Calculated properties

ωB97M-V/C-PCM//B3LYP-D4 with no outer waters and a literature proton hydration energy predicts that the aqueous equilibrium [CoCl5(H2O)]²⁻ ⇌ [CoCl5(OH)]³⁻ + H⁺ (remark: the same calculation in ωB97M-V/SMD missed its lab check; a closed shell was kept, though an open one is lower; a species may have a lower form) has a pKa at 25 °C of 13.5.
LC-ωPBE-D3(BJ)/SMD//B3LYP-D4 with no outer waters and a literature proton hydration energy gives the deprotonation of [Zr(C2H3O2)(OH)3(H2O)2] to [Zr(C2H3O2)(OH)4(H2O)]⁻ and H⁺ in aqueous solution (ligand, in any protonation state: acetate) (remark: the same calculation in ωB97M-V/SMD missed its lab check; the method's mean absolute error on like measurements is 4.1 log units) a pKa at 25 °C of 9.1.
r²SCAN-D4/SMD//B3LYP-D4 with 12 explicit outer waters gives the aqueous-phase conversion of [Ni(C2HO4)(H2O)5]⁺ to [Ni(C2O4)(H2O)4] with release of H2O and H⁺ (ligand, in any protonation state: oxalate) (remark: the same calculation in ωB97M-V/SMD missed its lab check; the method's mean absolute error on like measurements is 2.6 log units) a pKa at 25 °C of -3.6.
r²SCAN-D4/SMD//B3LYP-D4 with no outer waters and a literature proton hydration energy predicts that the deprotonation of [NbOCl2(OH)(H2O)2] to [NbOCl2(OH)2(H2O)]⁻ and H⁺ in aqueous solution (remark: the same calculation in ωB97M-V/SMD missed its lab check; the method's mean absolute error on like measurements is 4.0 log units) has a pKa at 25 °C of 1.0.
LC-ωPBE-D3(BJ)/SMD//B3LYP-D4 with no outer waters and a literature proton hydration energy gives the reaction [Ru(NH3)2(H2O)4]²⁺ ⇌ [Ru(NH3)2(OH)(H2O)3]⁺ + H⁺ in aqueous solution (remark: the same calculation in ωB97M-V/SMD missed its lab check; the method's mean absolute error on like measurements is 4.1 log units) a pKa at 25 °C of 13.5.
r²SCAN-D4/SMD//B3LYP-D4 with no outer waters and a literature proton hydration energy predicts that the aqueous equilibrium [In(C2H4NO2)(H2O)4]²⁺ ⇌ [In(C2H4NO2)(OH)(H2O)3]⁺ + H⁺ (ligand, in any protonation state: glycinate) (remark: the same calculation in ωB97M-V/SMD missed its lab check; the method's mean absolute error on like measurements is 4.0 log units) has a pKa at 25 °C of 1.1.
r²SCAN-D4/SMD//B3LYP-D4 with 12 explicit outer waters predicts that the ionization equilibrium [SrF(H2O)7]⁺ ⇌ H⁺ + [SrF(OH)(H2O)6] in aqueous media (remark: the same calculation in ωB97M-V/SMD missed its lab check; the method's mean absolute error on like measurements is 2.6 log units) has a pKa at 25 °C of 10.6.
LC-ωPBE-D3(BJ)/SMD//B3LYP-D4 with no outer waters and a literature proton hydration energy predicts that the deprotonation of [ZrCl3(OH)(H2O)2] to [ZrCl3(OH)2(H2O)]⁻ and H⁺ in aqueous solution (remark: the same calculation in ωB97M-V/SMD missed its lab check; the method's mean absolute error on like measurements is 4.1 log units) has a pKa at 25 °C of 2.2.
ωB97M-V/C-PCM//B3LYP-D4 with no outer waters and a literature proton hydration energy predicts that the aqueous equilibrium [WO2(C2H4NO2)(OH)(H2O)] ⇌ [WO2(C2H4NO2)(OH)2]⁻ + H⁺ (ligand, in any protonation state: glycinate) (remark: the same calculation in ωB97M-V/SMD missed its lab check) has a pKa at 25 °C of 0.0.
r²SCAN-D4/SMD//B3LYP-D4 with 12 explicit outer waters gives the reaction [Rh(OH)(H2O)5]²⁺ ⇌ [Rh(OH)2(H2O)4]⁺ + H⁺ in aqueous solution (remark: the same calculation in ωB97M-V/SMD missed its lab check; the method's mean absolute error on like measurements is 2.6 log units) a pKa at 25 °C of 2.4.
r²SCAN-D4/SMD//B3LYP-D4 with no outer waters and a literature proton hydration energy predicts that the aqueous equilibrium N2H6²⁺ ⇌ N2H5⁺ + H⁺ (ligand, in any protonation state: hydrazine) (remark: the same calculation in ωB97M-V/SMD missed its lab check; the method's mean absolute error on like measurements is 3.4 log units) has a pKa at 25 °C of -11.7.
r²SCAN-D4/SMD//B3LYP-D4 with 12 explicit outer waters gives the aqueous equilibrium [V(OH)(H2O)5]²⁺ ⇌ [V(OH)2(H2O)4]⁺ + H⁺ (remark: the same calculation in ωB97M-V/SMD missed its lab check; the method's mean absolute error on like measurements is 2.6 log units) a pKa at 25 °C of 1.4.
r²SCAN-D4/SMD//B3LYP-D4 with no outer waters and a literature proton hydration energy predicts that the reaction [ScF(H2O)5]²⁺ ⇌ [ScF(OH)(H2O)4]⁺ + H⁺ in aqueous solution (remark: the same calculation in ωB97M-V/SMD missed its lab check; the method's mean absolute error on like measurements is 4.0 log units) has a pKa at 25 °C of 1.8.
ωB97M-V/SMD//B3LYP-D4 with 12 explicit outer waters predicts that the aqueous-phase reaction C4H6O5 = C4H5O5⁻ + H⁺ (ligand, in any protonation state: L-malate) (remark: the method's mean absolute error on like measurements is 1.1 log units) has a pKa at 25 °C of 6.0 and a standard Gibbs energy of reaction at 25 °C of 34.2 kJ/mol.
ωB97M-V/SMD//B3LYP-D4 with 12 explicit outer waters plus a DLPNO-CCSD(T) correction found without them gives the aqueous equilibrium [GeF3(OH)2]⁻ + H2O ⇌ [GeF3(OH)3]²⁻ + H⁺ (remark: the same calculation in ωB97M-V/SMD missed its lab check; the method's mean absolute error on like measurements is 1.9 log units) a pKa at 25 °C of 9.2.
r²SCAN-D4/SMD//B3LYP-D4 with 12 explicit outer waters gives the acid ionization of [Ru(NH3)4(H2O)2]³⁺ in water to H⁺ and the conjugate base [Ru(NH3)4(OH)(H2O)]²⁺ (remark: the same calculation in ωB97M-V/SMD missed its lab check; the method's mean absolute error on like measurements is 2.6 log units) a pKa at 25 °C of 1.2.
ωB97M-V/SMD//B3LYP-D4 with no outer waters and a literature proton hydration energy gives the reaction [Ir(OH)4(H2O)2]⁻(aq) ⇌ [Ir(OH)5(H2O)]²⁻(aq) + H⁺(aq) (remark: this method missed its lab check; the method's mean absolute error on like measurements is 4.1 log units) a pKa at 25 °C of 13.1 and a standard Gibbs energy of reaction at 25 °C of 74.7 kJ/mol.
ωB97M-V/SMD//B3LYP-D4 with 12 explicit outer waters plus a DLPNO-CCSD(T) correction found without them gives the aqueous acid–base equilibrium C6H6N3⁺ ⇌ H⁺ + C6H5N3 (ligand, in any protonation state: benzotriazole) (remark: the method's mean absolute error on like measurements is 1.0 log units) a pKa at 25 °C of -0.5.
ωB97M-V/SMD//B3LYP-D4 with 12 explicit outer waters gives the aqueous equilibrium [Cu(NH3)3(H2O)2]²⁺ ⇌ [Cu(NH3)3(OH)(H2O)]⁺ + H⁺ (remark: this method missed its lab check; the method's mean absolute error on like measurements is 1.6 log units) a pKa at 25 °C of 8.3 and a standard Gibbs energy of reaction at 25 °C of 47.3 kJ/mol.
PBE0-D3(BJ)/SMD//B3LYP-D4 with no outer waters and a literature proton hydration energy predicts that the aqueous-phase conversion of [Cu(NO3)(H2O)5]⁺ to [Cu(NO3)(OH)(H2O)3] with release of H2O and H⁺ (ligand, in any protonation state: nitrate) (remark: the same calculation in ωB97M-V/SMD missed its lab check; the method's mean absolute error on like measurements is 4.1 log units) has a pKa at 25 °C of 6.1.
ωB97M-V/SMD//B3LYP-D4 with 12 explicit outer waters gives the aqueous equilibrium C3H5O3⁻ ⇌ C3H4O3²⁻ + H⁺ (ligand, in any protonation state: L-lactate) (remark: the method's mean absolute error on like measurements is 1.1 log units) a pKa at 25 °C of 16.4 and a standard Gibbs energy of reaction at 25 °C of 93.4 kJ/mol.
DLPNO-CCSD(T)/CBS//B3LYP-D4 plus ωB97M-V/SMD solvation with no outer waters and a literature proton hydration energy predicts that the dissociation of [BiCl2(H2O)6]⁺ into [BiCl2(OH)(H2O)2], 3 H2O and H⁺ in aqueous solution (remark: the same calculation in ωB97M-V/SMD missed its lab check; the method's mean absolute error on like measurements is 4.4 log units) has a pKa at 25 °C of -3.8.
PBE0-D3(BJ)/SMD//B3LYP-D4 with 12 explicit outer waters predicts that the aqueous equilibrium C6H7NO6²⁻ ⇌ C6H6NO6³⁻ + H⁺ (ligand, in any protonation state: nitrilotriacetate) (remark: the method's mean absolute error on like measurements is 1.6 log units) has a pKa at 25 °C of 11.3.
PBE0-D3(BJ)/SMD//B3LYP-D4 with 12 explicit outer waters predicts that aqueous H⁺ dissociation ([Co(C6H4O2)(H2O)4] = [Co(C6H4O2)(OH)(H2O)]⁻ + 2 H2O + H⁺) (ligand, in any protonation state: catecholate) (remark: the same calculation in ωB97M-V/SMD missed its lab check; the method's mean absolute error on like measurements is 2.2 log units) has a pKa at 25 °C of 10.7.